crystal & symmetry & case & theory & remark & result \\
\hline
bare β-Ga2O3(010) & - & Cl atom (in Cl4Ta; bonded to Ta) of reacted TaCl5 (split into Cl4Ta (on Ga and O) and Cl (on Ga)), coverage 0.73 per nm² & PBEsol ΔSCF on r2SCAN+rVV10 geometries & not checked against measurements; the surface is metastable, as it has a lower form; other products may be lower & Cl 2p3/2 binding energy shift with respect to the mean Cl bonded to Ta in the free TaCl₅ molecule (5 atoms) -1.52 eV \\
bare InAs(110) & - & reaction H2S → SH* + H* (dissociative adsorption), 1.57 nm² cell & transition-state theory on r2SCAN+rVV10 & this method missed its lab check on barriers & log₁₀ of the first-order rate constant for reaction from the adsorbed state, in s⁻¹, at 300 °C 4.8; log₁₀ of the first-order rate constant for reaction from the adsorbed state, in s⁻¹, at 400 °C 6.0 \\
a-InGaZnO (In:Ga:Zn = 4:1:1) & - & O atom (bonded to 4 In at 2.12 to 2.29 Å), defect-free, quenched sample 5 & HSE06 on r2SCAN geometries & such values missed their lab check; a learned potential made the glass & C_Q(¹⁷O) -1.39 MHz \\
reaction chd* → cyclo[CH2CHCHCHCHCH]* + H* on Ir(111) precovered with 1.9 hfac per nm² & - & 1.61 nm² cell, chd: 1,3-cyclohexadiene, hfac: hexafluoroacetylacetonate & harmonic transition-state theory on r2SCAN+rVV10//rev-vdW-DF2 & the same calculation in rev-vdW-DF2 missed its lab check on clean surfaces' barriers; may be too fast, as any rise to the separated fragments isn't counted & 200 °C forward rate constant, log10(k/s⁻¹) 9.5; 300 °C forward rate constant, log10(k/s⁻¹) 10.1; 400 °C forward rate constant, log10(k/s⁻¹) 10.5 \\
tungsten disilicide (WSi₂) & - & step edge parallel to [11̄1] between (110) terraces, C11b structure, unreconstructed, one layer high, from the vicinal (4 3 -1) surface with terraces 13.7 Å wide, second lowest-energy edge termination in PBEsol at midway chemical potentials, whose least coordinated atom is Si with 5 neighbours, with 1 more Si atom per period than the crystal and its terraces would have & LDA on rescaled PBEsol geometries & such dipoles came out smaller than the few measured ones & step dipole moment per repeat unit (positive when it reduces the work function) -0.434 D \\
GaAs(110), with one OH on each top Ga and one H on each top As & - & etch step *Ga + *AsH + HF(g) + NH3(g) → *Ga-F + *AsH-H + NH3(g) (HF splitting its H-F bond over Ga and AsH, with NH3 as the proton's relay), 1.35 nm² cell & transition-state theory on rev-vdW-DF2//r2SCAN+rVV10 & not checked against measurements; the products lie above the transition state; the surface is metastable, as it has a lower form & log10 of the rate coefficient in s⁻¹ for crossing the activation barrier from an intermediate, 25 °C -14.6; log10 of the rate coefficient in s⁻¹ for crossing the activation barrier from an intermediate, 250 °C -1.9; log10 of the rate coefficient in s⁻¹ for crossing the activation barrier from an intermediate, 600 °C 5.0 \\
clean Cu(111) surface & - & C atom (in CO; bonded to O, and to 3 Cu of the surface; one of 2 alike) of the adsorbed product of the step Co(C5H5)(CO)* → Co(C5H5)* + CO* (earlier: CoCp(CO)2 dissociates at its bond to CO), coverage 1.14 per nm² & r2SCAN on r2SCAN+rVV10 geometries & may be in another magnetic state; the product may have lower forms & C Bader charge (ground state) 0.70 e; atoms-in-molecules (AIM) charge on C with the core vacancy present and its charge counted 0.00 e; core-hole-induced increase in the adsorbate's Bader electron count (overestimates CT) 1.19 \\
gallium nitride (GaN) & - & tungsten at an interstitial site (Wᵢ), charge +1, spin 1/2, about Cs symmetry, nucleus: Ga with 4 N at 1.88 to 1.96 Å, 3.51 Å from the atom with the most spin & HSE06 & - & e²qQ/h for ⁶⁹Ga 15.8 MHz; asymmetry parameter of the electric-field-gradient (EFG) tensor 0.47; integrated spin magnetization in the atom's Voronoi volume 0.005 electrons; N_s↑ − N_s↓ in the atom's PAW sphere 0.003 electrons; N_p↑ − N_p↓ in the atom's PAW sphere 0.004 electrons \\
GeO₂ (amorphous) & - & reaction Ge-O + HCl → Ge-Cl + H-O of one molecule with one Ge-O bond, at one 1.75 Å bond picked for a low transition state, with the attacked Ge bonded to 4 O, and the leaving O to 2 Ge at an angle of 119° to the bond & r2SCAN+rVV10 & a learned potential made the glass; other bonds change too; the highest of 3 saddles; rough, as the saddle's unstable mode wasn't resolved; a higher saddle may lie on the way & change in zero-point energy from the isolated gas molecule and empty glass to the transition state 0.04 eV \\
reaction Rh(cyclo[CH2CH2CHCHCH2CHCHCH])(EtCp)* → Rh(EtCp)* + cyclo[CH2CH2CHCHCH2CHCHCH]* on Rh(100) & - & - & harmonic transition-state theory on rev-vdW-DF2 & this method missed its lab check on barriers; a bond is so stretched that an adsorbate may be little more than its pieces; close to its periodic image, so may depend on the cell's size; the barrier may be far too high, as the path may not begin at the reactant's lowest pose; the path may not begin at the reactant's pose; DFT didn't follow the whole path; the saddle is mainly another motion than the bond's breaking & 200 °C forward rate constant, log10(k/s⁻¹) 5.0; 300 °C forward rate constant, log10(k/s⁻¹) 6.2; 400 °C forward rate constant, log10(k/s⁻¹) 7.0 \\
cleavage of the Si-N bond in SiF₃-N(SiH₃)₂ (a Si3N4 model cluster) by aqueous F⁻ & - & 4 further explicit waters, etchant at 1 mol/L, associative path & B3LYP-D4/C-PCM & this method missed its lab check; ωB97M-V's Si-N barriers are far below those from measured etch rates & free energy rise between the two structures that determine the ωB97M-V barrier (25 °C) 50.7 kJ mol⁻¹ \\
pre-reactive complex in the gas-phase reaction of InF₃ with CH₃CH(CH₃)OH forming In(CH₃CH(CH₃)O)F₂ and HF & - & singlet & PW6B95-D3(BJ)//ωB97X-D3(BJ) & not checked against measurements & H − H(separated reactants) at 298 K -118.0 kJ mol⁻¹ \\
amorphous In-Ga-Zn oxide (In:Ga:Zn = 10:1:1) & - & In atom (bonded to 5 O; 3.87 Å from the defect) at interstitial H (charge -1; as H on metal; nearest metals Ga at 1.6 Å, In at 2.9 Å, In at 3.1 Å, Zn at 3.2 Å and In at 3.3 Å) & HSE06 on r2SCAN geometries & such values missed their lab check, which had only other elements; a learned potential made the glass; the structure isn't a minimum in HSE06; usually not the lowest form at this charge & QCC C_Q for In-115 194 MHz \\
α-phase PdCl₂(110) & - & reaction Pd(CH3CN)2* + 2 Cl* → Pd vacancy + PdCl2(CH3CN)2(g) at a top Pd atom (originally bonded to 4 Cl), 1.55 nm² cell & RPBE//r2SCAN+rVV10 & not checked against measurements; a state may be metastable & E_des of the etch product 0.11 eV \\
gas-phase abstraction Sc(Me-amd)Cp2 + H → Sc(CH3NC(CH3)NCH2)Cp2 + H2 & - & Me-amd: N,N'-dimethylacetamidinate & transition-state theory with Eckart tunneling on PW6B95-D3(BJ)//ωB97X-D3(BJ) & not checked against measurements & log₁₀[k_∞(100 °C)/(cm³ molec⁻¹ s⁻¹)] -11.5; log₁₀[k_∞(200 °C)/(cm³ molec⁻¹ s⁻¹)] -11.4; log₁₀[k_∞(300 °C)/(cm³ molec⁻¹ s⁻¹)] -11.4; log₁₀[k_∞(400 °C)/(cm³ molec⁻¹ s⁻¹)] -11.3 \\
a-InGaZnO (In:Ga:Zn = 1:3:6) & - & O atom (bonded to 1 Ga and 3 Zn; 3.94 Å from the defect) at interstitial H (charge -1; as H on metal; nearest metals Zn at 1.6 Å, Zn at 1.8 Å, Ga at 2.5 Å, Zn at 3.1 Å and Zn at 3.3 Å) & r²SCAN & not checked against measurements; a learned potential made the glass; usually not the lowest form at this charge; without the cell's charged background, about 0.2 eV higher per unit of positive charge; with the core hole its sign may differ & O 1s binding energy shift without final-state effects, relative to the O average in the defect-free film -0.40 eV; O 1s BE shift (initial state only, same atom, defective minus pristine) -0.50 eV \\
V_O defect in the interface region of a-ZrO₂ on a-Al₂O₃ & - & 0.0 Å into the amorphous Al2O3 from interface 1, at a site bonded to 2 Al + 1 Zr & HISS & one site in one model; shallow levels aren't counted; a lower structure may be missing & stable defect charge at E_F − E_V = 0, with E_V that of a-ZrO₂ 2 e; stable charge q with the Fermi energy at the amorphous ZrO₂ conduction-band edge 0.00 e \\
N–O bond scission of NO* to N* + O* over the Si/Ti termination of Ti₅Si₃(0001) & - & - & optB88-vdW//rev-vdW-DF2 & the same calculation in rev-vdW-DF2 missed its lab check; the program warned about an electronic state & forward barrier E_a,fwd, referenced to the adsorbed reactant 0.14 eV \\
monoclinic HfO2 & P21/c & Mg on Hf's site next to interstitial Li, charge 0, spin 1/2, about C1 symmetry, nucleus: O with 1 Li at 1.97 Å and 3 Hf at 2.08 to 2.25 Å, 2.63 Å from the atom with the most spin & r2SCAN on HSE06 geometries & this charge is never the stable one; the sign means little, as η is near 1 & quadrupolar coupling constant χ of oxygen-17 1.79 MHz \\
amorphous indium zinc oxide with an atomic In:Zn ratio of 1:2 & - & Zn atom (bonded to 4 O; 3.00 Å from the defect) at interstitial H (charge +1; as a hydroxyl; nearest metals Zn at 2.4 Å, Zn at 2.5 Å, Zn at 2.6 Å, In at 2.7 Å and Zn at 3.0 Å) & LAK on r2SCAN geometries & such values missed their lab check; a learned potential made the glass & zinc-67 quadrupolar coupling C_Q 25.0 MHz \\
amorphous Al₂O₃ film on a monolayer of WSe₂ & - & O atom (bonded to 2 Al at 1.71 to 1.75 Å with an angle of 132°; 0.0 Å from the defect's centre; 1.3 Å into the amorphous Al2O3 from the interface) at an O dangling bond (backed by two Al) (charge -1; 1.3 Å into the amorphous Al2O3 from the interface) in a stack & HSE06 ΔSCF on HSE06+D3(BJ) geometries & atoms' shifts narrowly missed their lab check; one small model of the interface & O 1s core-level shift (CLS) referenced to the same atom in the defect-free cell -3.73 eV \\
CuAu-I ordered InGaAs2 & P-4m2 & Zn on Ga's site next to a vacancy of As, an ordered alloy, in its lowest form at each charge & r²SCAN & one charge would lose its carrier to a band; not checked against measurements & (0/2+) charge transition level above the VBM -0.22 eV; pressure dependence of the (+2/0) level above E_V, d(E_T − E_V)/dP -110 meV/GPa; d[E_C − ε(+2/0)]/dP 206 meV/GPa \\
(111)-oriented polar orthorhombic ZrO₂ (space group Pca2_1) between short-circuited (0001)-oriented ruthenium electrodes & - & 6 cation planes thick, hcp Ru strained to fit the film, abrupt single-domain model, polarization counted from cubic fluorite, with 1/2 O removed and 1/2 F added for each outermost cation at its top interface, polarized away from the top interface & PBEsol on r2SCAN+rVV10 geometries & the same calculation in HSE06 missed its lab check & E_C − E_F at the interface that the polarisation points away from 1.17 eV; n-type SBH (polarization into the interface) 1.59 eV; E_F − E_V at the interface that the polarisation points away from 2.64 eV; hole barrier height for polarization directed toward the interface 2.22 eV \\
gaseous SnH2(AsH3) & - & name: (arsine)dihydridotin & binary-encounter-Bethe (BEB) theory on Hartree-Fock orbitals with an ωB97M-V threshold & this method missed its lab check & peak value of the total electron ionisation cross-section Q_ion 10.9 Å² \\